[DFT-LDA] (110) intermetallic IrCo2Al surface (P4/mmm), 7.4 Å thick film (remark: doubtful: it includes the strain energy of another functional's geometry): surface formation energy = 3.41 J m⁻²
[PET-OMAD-S (machine-learned potential)] scandium indium gallium nitride Sc2In3GaN6 (C2/m), (100) facet, 14.4 Å thick film: surface formation energy = 1.88 J m⁻²
[PET-MAD-S 1.6 (machine-learned potential)] (10-11) intermetallic Pt2Ag3 surface (R-3m), 4.8 Å thick film: surface formation energy = 1.44 J m⁻²
[r2SCAN meta-GGA] Cu4MnTe4 (I-42m), (001) surface, 11.8 Å film (remark: doubtful: it includes the strain energy of another functional's geometry): surface formation energy = 0.52 J m⁻²
[SCAN+rVV10] tantalum ruthenium nickel silicide Ta2RuNiSi2 (R3m), (11-20) facet, 4.1 Å thick film (remark: doubtful: it includes the strain energy of another functional's geometry): surface formation energy = 2.69 J m⁻²
[DFT (PBEsol)] rubidium nickel arsenide Rb2NiAs2 (Cmcm), (100) facet, 10.2 Å thick film: surface formation energy = 0.32 J m⁻²
[DFT-LDA] Hg2Zn3Se4Te (R3m), (010) surface, 8.4 Å film (remark: doubtful: it includes the strain energy of another functional's geometry): surface formation energy = 0.34 J m⁻²
[HSE06 hybrid DFT] Sc3RhAl3Sn2 (P-62m), (10-10) surface, 6.0 Å film (remark: doubtful: it includes the strain energy of another functional's geometry): surface formation energy = 1.19 J m⁻²
[BEEF-vdW] Pt7SnSb2 (I4/mmm), (100) surface, 7.9 Å film (remark: doubtful: it includes the strain energy of another functional's geometry): surface formation energy = 1.17 J m⁻²
[AM05] lanthanum zinc silicide LaZnSi (P-6m2), (11-20) facet, 4.2 Å thick film (remark: doubtful: it includes the strain energy of another functional's geometry): surface formation energy = 1.42 J m⁻²
[DFT (PBEsol)] Mn3Ga (P63/mmc), (10-10) surface, 8.8 Å film (remark: not the ground state; doubtful): surface formation energy = 1.80 J m⁻²
[r2SCAN meta-GGA] (11-20) intermetallic FeCo2Ni surface (R3m), 4.9 Å thick film: surface formation energy = 2.47 J m⁻²
[HSE06 hybrid DFT] (100) intermetallic BaPt2Zn4 surface (P42/mnm), 3.9 Å thick film (remark: doubtful: it includes the strain energy of another functional's geometry): surface formation energy = 1.09 J m⁻²
[WC] (100) ordered MgSe0.8Te0.2 surface (I-4m2), 6.4 Å thick film (remark: doubtful: it includes the strain energy of another functional's geometry): surface formation energy = 0.54 J m⁻²
[r2SCAN meta-GGA] (100) Cu2CdSiS4 surface (I-42m), 13.5 Å thick film: surface formation energy = 0.92 J m⁻²
[DFT (PBEsol)] (10-10) C14 Laves phase Mg2Eu surface, 10.8 Å thick film: surface formation energy = 0.71 J m⁻²
[r2SCAN meta-GGA] (001) intermetallic ScAu4 surface (I4/m), 8.1 Å thick film: surface formation energy = 1.45 J m⁻²
[DFT (PBEsol)] (11-20) intermetallic IrCo3 surface (P-6m2), 6.4 Å thick film: surface formation energy = 2.87 J m⁻²
[DFT (PBEsol)] lanthanum gallium oxide La3GaO (C2/m), (010) facet, 8.7 Å thick film: surface formation energy = 0.87 J m⁻²
[DFT (PBEsol)] (110) intermetallic Y3Zn2Ga surface (P4/mmm), 7.5 Å thick film: surface formation energy = 1.16 J m⁻²
[r2SCAN meta-GGA] Cu2HfS2Se (C2/m), (001) surface, 6.6 Å film: surface formation energy = 0.43 J m⁻²
[HSE03] (100) intermetallic Nb3WMo6 surface (P21/m), 15.0 Å thick film (remark: doubtful: it includes the strain energy of another functional's geometry): surface formation energy = 3.29 J m⁻²
[DFT-LDA] (010) Hg3Se2Te surface (Cc), 13.3 Å thick film (remark: doubtful: it includes the strain energy of another functional's geometry): surface formation energy = 0.28 J m⁻²
[PET-OMat-S (machine-learned potential)] yttrium copper telluride Y5CuTe4 (I4/m), (110) facet, 6.7 Å thick film: surface formation energy = 0.51 J m⁻²